- Sr2As2O2S3 (C2/m): DFT-PBEsol (remark: doubtful) electron effective mass 0.38 m_e
- CoRhPt4Al6 (I4/mmm): DFT-r2SCAN formation energy -0.93 eV/atom
- Li2GaO2F (P-3m1): DSH calculated smallest direct gap 8.453 eV
- Ba2AgP (R3m): TPSS (remark: doubtful: it includes the strain energy of another functional's geometry) formation energy -0.66 eV/atom